According to r²SCAN, the Nb2Ni (112) surface (space group I4/mcm) (treated as non-magnetic) has a vacuum work function of 4.13 eV.

According to r²SCAN, the Al3Ge2MnOs2 (110) surface (space group P4/mmm) has a vacuum work function of 4.61 eV.

According to r²SCAN, the Ge2InTb2 (211) surface (space group P4/mbm) has a vacuum work function of 3.88 eV.

According to r²SCAN, the (110) surface of TiNiZn2 (space group Fm-3m) (no spin) has a vacuum work function of 4.48 eV.

According to r²SCAN, the ordered Hf0.25Zr0.75N (10-10) surface (space group P-3m1) has a vacuum work function of 3.11 eV.

At the r²SCAN level, the (11-22) surface of Cr2BeSi3 (space group P3112) shows a vacuum work function of 4.53 eV.

According to r²SCAN, the ordered MnGa0.5Al0.5Si (110) surface (space group P4mm) (treated as non-magnetic) has a vacuum work function of 4.36 eV.

According to r²SCAN, the (0001) surface of LiTi2CO2 (space group P-3m1) has a vacuum work function of 1.28 eV.

At the r²SCAN level, the B4CaMn (041) surface (space group Pbam) shows a vacuum work function of 3.84 eV.

At the GGA-PBEsol level, the L12 Cu3Pd (211) surface (space group Pm-3m) shows a vacuum work function of 4.74 eV.

At the r2SCAN+rVV10 level, the Cu5Rb3Se5 (101) surface (space group C2221) shows a vacuum work function of 3.92 eV.

According to r²SCAN, the (10-10) surface of Ta2V3Si (space group P63/mmc) has a vacuum work function of 4.39 eV.

According to r2SCAN+rVV10, the IrScTe (101) surface (space group Pnma) has a vacuum work function of 4.50 eV.

At the r²SCAN level, the HfNiTa (100) surface (space group P4/mbm) (treated as non-magnetic) shows a vacuum work function of 3.92 eV.

At the GGA-PBEsol level, the N2ScTi (100) surface (space group I41/amd) shows a vacuum work function of 2.58 eV.

At the r²SCAN level, the Al4NaO27Re4W3 (210) surface (space group Pmc21) shows a vacuum work function of 5.43 eV.